DFT results

In experiments on BaSnO3 (cubic, Pm-3m), the density is 7.24 g/cm³ (298 K). When BaSnO₃ (space group Pnma, No. 62) is calculated with r²SCAN, the density is 5.520 g/cm³, the mean distance to the nearest neighbour is 2.097 Å, the lattice constant a is 13.72 Å, the lattice constant b is 4.205 Å, the lattice constant c is 6.339 Å and the mean distance from Sn to its 4 nearest neighbours is 2.022 Å. When a film with its surfaces parallel to the (001) planes of Ti₂Co (approx. thickness: 10 Å, orientation: {100} (parent cubic basis), substitution: Nb for outermost Ti) is calculated with HSE06, the net moment is 0.92 μB per atom. We ran PBEsol on SrCa₁₁ (space group P4/mmm, No. 123) and found that its density of states within about 0.4 eV of the Fermi level is 1.192 states/eV per atom. We ran r2SCAN+SOC on Cs₂PdH₂ (001) (space group Pnnm, No. 58) (d_slab = 13.6 Å) (remark: doubtful: it includes the strain energy of another functional's geometry) and found that its surface energy is 0.20 J/m². We ran HSE06 on Al(Cd) (site 2 of 2) in Mg₂Cd₃S₅ (space group R-3m, No. 166) (substituted fraction x = 1/9) (remark: doubtful: it includes the strain energy of another functional's geometry) and found that its substitution energy is -0.01 eV. When Rb2Na2Pb4Sb3As (space group Cm) is calculated with r²SCAN, the energy of formation is -0.39 eV per atom. We ran r²SCAN on the (10-11) surface of Rh2NiAl4 (space group R-3m) (14.1 Å film) and found that its work function is 4.16 eV. When the (11-20) surface of HfWSi2C4 (space group P3m1) (8.0 Å film) is calculated with HSE06, the computed band gap is 0.44 eV. We ran PBEsol on Pb₇Se₆Te (001) (space group C2/m, No. 12) (d_slab = 9.6 Å) and found that its electron affinity is 3.65 eV. When Zr₂Ta₂WC₅ (100) (space group C2/m, No. 12) (d_slab = 4.6 Å) is calculated with r²SCAN, the surface energy is 3.65 J/m². When the (100) surface of BaMgAsH (space group P4/nmm) (11.0 Å film) is calculated with LDA, the electron affinity is 2.15 eV. We ran HSE06 on GaAl₇Sb₄As₄ (space group Pmm2, No. 25) and found that its energy of mixing from GaAl7As8 and GaAl7Sb8 in the Pmm2 structure is 37.69 meV/atom.